Simulation summary

With r2SCAN molecular dynamics, we obtain for the recoil ejection of HfF from the surface of fluorinated monoclinic HfO2(-111), with 18.3 F per nm² (kick along the outward normal to the group HfF as a whole with ligands that it shared with its neighbours, which has 3 Hf-O, 3 Hf-F and 1 F-Hf bonds to the surface and whose Hf lies 2.23 Å below the highest atom, 1.31 nm² cell at 0 K, one trajectory after a recoil of 22.28 eV) a PE gain (t = 103.39 fs) of 11.05 eV, a PE gain (t = 127.19 fs) of 12.67 eV, a PE gain (t = 151.1 fs) of 12.87 eV, a PE gain (t = 179.19 fs) of 13.31 eV, a PE gain (t = 206.18 fs) of 13.17 eV and a PE gain (t = 233.1 fs) of 12.54 eV.